Ba₃Mg₂Cu₂P₄ (P3̄m1), on the lattice of Ba3Mg2Cu2As4 by DFT-r2SCAN → lowest optical phonon at the zone centre (negative if imaginary) 47.02 cm⁻¹
Pd₂In₃ (P3̄m1), -0.8% biaxial strain in the (0001) plane by optB86b-vdW → volume 20 Å³ per atom
CaSrGe (F-43m) by PET-OMat-S (machine-learned potential) → longitudinal speed of sound in a polycrystal 4.186 km/s, transverse speed of sound in a polycrystal 2.417 km/s, elastic Debye temperature 245.3 K
K3PS4 (I-43m) by DFT-HSE06 → calculated band gap 3.9 eV
Fr₂Cs₃RbH₆ (Cm) by r2SCAN+SOC → formation energy -0.2 eV per atom
LaAgZn₂Al (Imm2) by MACE-MPA-0 (machine-learned potential) (remark: without LO-TO splitting) → highest zone-center phonon frequency 230 cm⁻¹
MgNbVO₂F₈ (Cm) by r2SCAN+D3(BJ) → calculated band gap 3.1 eV
Mg₂GeO₄ (magnesium orthogermanate) (Fd3̄m), +3.6% uniaxial strain along [001] by DFT-PBEsol → calculated band gap 3.1 eV [expt.: Mg2GeO4 (spinel, Fd-3m): optical gap = 5.1 eV (film, spectroscopic ellipsometry)]
3R-niobium disulfide, +1% biaxial strain in the (0001) plane, other dimensions held by r2SCAN+D3(BJ) → lowest optical phonon at the zone centre (negative if imaginary) 214.1 cm⁻¹
In2Al3N5 (I-4m2) by DFT-r2SCAN → lowest optical phonon at the zone centre (negative if imaginary) 94.56 cm⁻¹, mean lattice thermal conductivity at 300 K 88.13 W/(m K), lattice thermal conductivity across the c axis at 300 K 110.1 W/(m K), mean lattice thermal conductivity at 300 K with a single isotope of each element 88.84 W/(m K)
D022-MgAl₃ by DFT-r2SCAN → volume 17 Å³ per atom
ZnGa4As4S (R3m) by DFT-r2SCAN (remark: doubtful) → lattice thermal conductivity along the c axis at 300 K 16.75 W/(m K)